Simulation summary

RPBE//r²SCAN+rVV10 run on InP (001) (2x4 mixed-dimer reconstruction, otherwise clean), reaction H2(g) + Cl* → H* + HCl(g) (exchange with a surface group; the molecule's H atom bonds to the surface group's Cl atom, and the rest of the molecule stays on the surface) at a surface In atom, neighbouring P atom carrying H, lateral cell area 2.77 nm² (remark: not checked against measurements) finished: adsorption energy before reaction (negative if bound) = 0.03 eV, energy of the separated products relative to the separated reactants = 1.10 eV, product-complex energy relative to the separated reactants (products adsorbed, not yet desorbed) = 1.03 eV, desorption energy of the gas-phase product = 0.07 eV
harmonic transition-state theory on optB88-vdW//rev-vdW-DF2 run on dissociation of adsorbed RhCl(CO)2 into adsorbed Rh(CO)2 and adsorbed Cl on Si-terminated MnP-type RhSi(011) (axes b < a < c) precovered with 12.6 Si atoms/nm², 1.58 nm² surface supercell (remark: the same calculation in rev-vdW-DF2 missed its lab check on clean surfaces' barriers; the saddle has no imaginary mode on a rigid slab; the search may have missed a lower arrangement of the layer; the saddle is mainly another motion than the bond's breaking; may be too fast, as any rise to the separated fragments isn't counted) finished: log10 of the reactive uptake coefficient per gas-surface collision at T = 300 °C = 0.0
r2SCAN meta-GGA run on Mg-for-Al substitution in the TiN(001)/a-Al2O3/TiN(001) stack (excess O: 5.2 nm⁻²), distance to the outermost electrode plane 2.4 Å, interface 1, neighbours: 1 N, 5 O, sheet density 8.6×10¹³ cm⁻² (remark: one site in one model) finished: number of electrons donated to the metal gate by the defect, Bader partitioning = -0.38, d(Mg–O), shortest bond of the Mg atom = 1.990 angstrom, Bader effective charge of the Mg atom (negative = electrons gained) = 1.76 e
ωB97M-V//ωB97X-D3(BJ) run on gas-phase dissociation CrO2(NMe2)2⁻ → CrO(NMe2)2 + O⁻ (remark: not checked against measurements; the double hybrid and the other functionals disagree) finished: dissociation energy at 0 K = 5.33 eV